First-principles data

When HfSnO4 (No. 88) is calculated with r2SCAN (remark: has imaginary modes), the most imaginary phonon frequency is -64 cm-1 and the highest phonon frequency is 761 cm-1. We ran r2SCAN on Mn3FeS4 (No. 215) (remark: has imaginary modes) and found that its most imaginary phonon frequency is -106 cm-1, its highest phonon frequency is 349 cm-1 and its highest longitudinal phonon frequency at gamma is 349 cm-1.